crystal; space group; measured; theory; result
GdBi3O6; P-1; -; r2SCAN+rVV10; "maximum local magnetic moment 6.85 μ_B; μ_0M 0.00 T; FM stabilisation energy against the most favourable competing order -2 meV per magnetic atom"
MnSiO3 (manganese metasilicate); R-3; MnSiO3 (rhodonite, P-1): density = 3.67 g/cm³ (single crystal, natural mineral, may contain Ca); r2SCAN+U; "density 4.57 g/cm^3; E_compound − E_competing phases 113 meV atom⁻¹"